Calculated properties

With BEEF-vdW on rev-vdW-DF2 geometries, we obtain for an ordered monolayer of C6H6O (R-OH → RO* + H*, R = phenyl, H* on a surface anion) on uncovered β-Ga2O3 (010) surface (molecular coverage 4.37 nm⁻², 3 per periodic cell) (remark: not checked against measurements; the uncoated surface has a lower, rebuilt form) a grafting energy per molecule from the vapour onto the ungrafted surface (favourable when negative) of -1.65 eV.

With TASK on r2SCAN geometries, we obtain for α-Ga2O3 (R-3c) with Sn on 6.25% of the Ga sites (2.6×10²¹ cm⁻³) (periodic array of neutral dopants, at the undoped r2SCAN lattice, no spin-orbit coupling) (remark: not checked against measurements) an electron–dopant scattering potential (rms matrix element × cell volume) for states 0.86 Å⁻¹ apart and 1.91 eV from the band edge of 120 eV Å³.